| Crystal | Symmetry | System | Functional | Remark | Result |
|---|---|---|---|---|---|
| m-ZrO2 | - | substitutional Bi on the Zr site | r2SCAN with HSE06 band edges | such peaks were too low in GaN; this method missed its lab check on levels | emission peak if radiative (electron capture at charge +1) 2.25 eV |
| 2H-WS2 | - | substitutional Ge on the W site | r2SCAN+rVV10 with HSE06 band edges | such peaks were too low in GaN | emission peak if radiative (hole capture at charge -2) 0.89 eV |
| wurtzite CdS | P63mc, No. 186 | substitutional Cr on the Cd site | r2SCAN+rVV10 with HSE06 band edges | such peaks were too low in GaN; this method missed its lab check on levels | emission peak if radiative (hole capture at charge 0) 0.83 eV |
| monoclinic Al7 In1 N8 | Cm, No. 8 | substitutional C on the Al site, ordered alloy, Wyckoff position 4b, coordinated by 4 N at an average distance of 1.89 Å | r2SCAN with HSE06 band edges | such peaks were too low in GaN; this method missed its lab check on levels | emission peak if radiative (hole capture at charge 0) 2.61 eV |
| 4H-SiC | - | substitutional K on the C site, substitutional site 2b, coordination number 4 with Si ligands, mean bond length at the site 1.88 Å | r2SCAN with HSE06 band edges | a lower state may be missing; such peaks were too low in GaN | emission peak if radiative (electron capture at charge +2) 1.53 eV |
| h-BN | - | substitutional Fe on the B site | r2SCAN+rVV10 with HSE06 band edges | such peaks were too low in GaN; this method missed its lab check on levels | emission peak if radiative (hole capture at charge -1) 3.34 eV |
| 2H-MoS2 | P63/mmc, No. 194 | substitutional Cr on the Mo site | r2SCAN+rVV10 with HSE06 band edges | such peaks were too low in GaN; this method missed its lab check on levels | emission peak if radiative (hole capture at charge -1) 0.95 eV |
| monoclinic Hf1 O4 Zr1 | P21, No. 4 | interstitial Na, atomically ordered alloy | r2SCAN with HSE06 band edges + a polaron self-interaction correction | the carriers may be the host's own; a lower state may be missing; such peaks were too low in GaN | emission peak if radiative (hole capture at charge 0) 3.87 eV |